r2SCAN gives Ag2 Bi1 S4 Sc1 in P2/m a CBM effective mass of 0.29 mₑ.
r2SCAN gives Ag1 F11 Nb2 in Ibam a CBM effective mass of 7.20 mₑ.
r2SCAN gives Ag4ZnF6 in P4/mnc a CBM effective mass of 0.46 mₑ.
r2SCAN gives ilmenite lithium metaniobate a CBM effective mass of 3.50 mₑ.
r2SCAN gives cadmium monoxide (CdO) in P4_2/mnm a CBM effective mass of 0.09 mₑ. Measurements on CdO (Fm-3m) find an electron mass of 0.3 m_e.
r2SCAN+rVV10 gives Er1 I6 Tb1 in C2 a CBM effective mass of 0.79 mₑ.
r2SCAN gives Ca6Si3O11(OH)2 in P-1 a CBM effective mass of 0.55 mₑ.
r2SCAN predicts that Ag1 B2 F8 Na1 in R-3 has a CBM effective mass of 0.83 mₑ.
r2SCAN gives Gd2 Mn3 S12 Sb4 in P-1 a CBM effective mass of 0.69 mₑ.
r2SCAN predicts that Ca1 Cl3 H4 N1 in Pmc2_1 has a CBM effective mass of 0.46 mₑ.
r2SCAN+rVV10 gives Li3AtBr2 in Cc a CBM effective mass of 0.35 mₑ.
r2SCAN+rVV10 predicts that C8H4CaO4 in P21/c has a CBM effective mass of 8.20 mₑ.
r2SCAN+rVV10 gives C16H12N2NiO8S4 in P-1 a CBM effective mass of 6.60 mₑ.
r2SCAN predicts that Ag3(AsO4)2 in P1 has a CBM effective mass of 4.10 mₑ.
r2SCAN gives manganese selenogallate (MnGa2Se4) in I-42m a CBM effective mass of 0.22 mₑ.
r2SCAN gives As1 Cu1 O6 Zn2 in C2/c a CBM effective mass of 2.50 mₑ.
r2SCAN+rVV10 predicts that K5 Nb1 P4 Sr1 in Cc has a CBM effective mass of 3.10 mₑ.
r2SCAN+rVV10 predicts that BaCaMnS3 in Cmcm has a CBM effective mass of 0.63 mₑ.
r2SCAN+U predicts that Ba1 F6 Ni1 Pb1 in P3 has a CBM effective mass of 5.70 mₑ.
r2SCAN+U predicts that Sr(VO)2(PO4)2·4H2O in Cc has a CBM effective mass of 11.00 mₑ.
r2SCAN+rVV10 predicts that Ba3 Ga2 Sb4 in C2/c has a CBM effective mass of 0.53 mₑ.
r2SCAN+rVV10 predicts that Bi1 K3 La2 S6 in C2/m has a CBM effective mass of 0.92 mₑ.
r2SCAN predicts that B1 K2 Li1 S3 in C2 has a CBM effective mass of 3.20 mₑ.
r2SCAN predicts that Co1 Na3 O2 in P4_2/mnm has a CBM effective mass of 1.40 mₑ.